DFT results

wurtzite aluminium nitride (space group P63mc), Mg–B defect pair (Mg_Al–B_Al), charge 0, spin 1/2, about Cs symmetry, nucleus: N with 4 Al at 1.88 to 1.89 Å, 2.9 Å from the atom with the most spin, mean of 2 alike by PBEsol on HSE06 geometries => isotropic ¹⁴N hyperfine coupling a 2.52 MHz, axial ¹⁴N hyperfine coupling b (A∥ = a + 2b) 2.93 MHz, quadrupole coupling eQVzz/h of ¹⁴N -0.18 MHz, net spin on the atom (in its Voronoi cell) 0.054 electrons